Mg4HfSiO8 (F-43m) | DFT-PBEsol | static permittivity: 9.6
Rb2Cd2F4BrCl (I4mm), at 2 GPa | DFT-PBEsol | static permittivity: 6.8
NaLu2NbO6 (R3) | DFT (r2SCAN) | static permittivity: 14.6
TiSnO4 (I-4m2) | DFT (r2SCAN) (remark: doubtful: two programs disagree under PBEsol) | static permittivity: 52.2
ordered GaSe<sub>1.75</sub>S<sub>0.25</sub> (P1, triclinic) | DFT-PBEsol (remark: doubtful) | static permittivity: 16.4
KRbTiF4Cl2 (Cm) | DFT-PBEsol | static permittivity: 8.7
Fr<sub>2</sub>LuAgBr<sub>6</sub> (Fm-3m, cubic), -1.5% [110] uniaxial strain | DFT (r2SCAN) | static permittivity: 8.9
Ca<sub>4</sub>AsSe<sub>2</sub>Cl (I4/mmm, tetragonal) | DFT-PBEsol (remark: doubtful) | static permittivity: 13.2